Calculated properties

an isolated pair of neutral Li and Mo atoms, lowest electronic state found, classical scattering by the repulsive part of the potential, by centre-of-mass energy
functional: scalar-relativistic Hartree-Fock
remark: not checked against measurements
transport cross section at 100 eV: 2.03 Å²
transport cross section at 300 eV: 1.03 Å²
transport cross section at 1000 eV: 0.443 Å²
transport cross section at 3000 eV: 0.167 Å²

Sc- and Ta-codoped o-ZrO₂ (Pca2₁), Sc at 3.12% and Ta at 3.12% of the cation sublattice, stress-free, one quasi-random Zr30ScTaO64 cell, uniform polarization reversal with oxygen crossing the cation planes, through Pbcm
functional: r2SCAN
remark: the same calculation in r2SCAN+rVV10 missed its lab check; real films switch at far lower fields
Ec,int from the path's maximum slope, forward direction: 14.7 MV/cm
intrinsic Ec from the steepest slope of the path (backward): 14.7 MV/cm

HN(CH₃)₂ adsorbate on PtSi(011) with Si termination, indexed with axes b < a < c
functional: detailed balance with unit sticking on RPBE//rev-vdW-DF2
remark: the same calculation in rev-vdW-DF2 missed its lab check on binding energies
log10 k_des (s⁻¹) at 200 °C: 8.8
log10 k_des (s⁻¹) at 300 °C: 10.2
log10 k_des (s⁻¹) at 400 °C: 11.2

diamond-cubic Ge (space group Fd-3m), Pt on Ge's site, in the growth that favours it most, with chemical potentials relative to the elements of -1.02 eV for Pt and 0 eV for Ge
functional: r2SCAN with HSE06 band edges
remark: an unsure finite-size correction; not checked against measurements
formation energy E_f of the defect with charge 0 for a Fermi level at the top of the valence band: 1.37 eV
formation energy E_f of the defect with charge -1 for a Fermi level at the top of the valence band: 1.85 eV
formation energy E_f of the defect with charge -2 for a Fermi level at the top of the valence band: 2.62 eV
defect formation energy at mid-gap: 1.37 eV

Ru(0001) whose terrace holds 8.9 O atoms per nm², etch step *RuO + *O → RuO2(g) (the Ru is an adatom, and takes O from the terrace), 1.01 nm² cell
functional: r2SCAN+rVV10
qTS(O) of the reacting atom (Bader): -0.85 e

diamond cubic Si (space group Fd-3m), interstitial Ge, charge +1, spin 1/2, about C3v symmetry, nucleus: Si with 4 Si at 2.35 to 2.36 Å, 5.76 Å from the atom with the most spin, mean of 3 alike
functional: PBEsol on HSE06 geometries
remark: this charge is never the stable one; probably depends on the cell's size; the isotropic part lacks core polarization
A_iso(²⁹Si): -31.1 MHz
²⁹Si dipolar hyperfine coupling T (A∥ = a_iso + 2T): -0.15 MHz

amorphous Ga-Zn oxide (Ga:Zn = 2:1), O atom (bonded to 3 Ga and 1 Zn; to 2 Ga and 1 Zn without the defect; 2.08 Å from the defect) at an O vacancy holding two H (charge +2; as one H on metal and a hydroxyl; the missing O was bonded to 3 Ga; nearest metals Ga at 1.6 Å, Ga at 2.0 Å, Ga at 2.3 Å, Zn at 3.1 Å and Ga at 3.2 Å)
functional: LAK on r2SCAN geometries
remark: such values missed their lab check; a learned potential made the glass
¹⁷O quadrupole coupling constant (C_Q): 3.89 MHz

gas-phase protolysis Al(N(CH3)2)3 + HI → Al(N(CH3)2)2I + HN(CH3)2
functional: PBE0-D3(BJ)//ωB97X-D3(BJ)
molar reaction enthalpy ΔrH at T = 298 K: -75.2 kJ/mol